With HSE06 hybrid DFT, we obtain for Fr2NaLiSe2 (space group P-4m2) (+3% uniaxial strain along [100], other dimensions held) a calculated band gap of 2.6 eV. With HSE03, we obtain for Y5Ti3N8 (space group R-3m) a calculated band gap of 0.0 eV.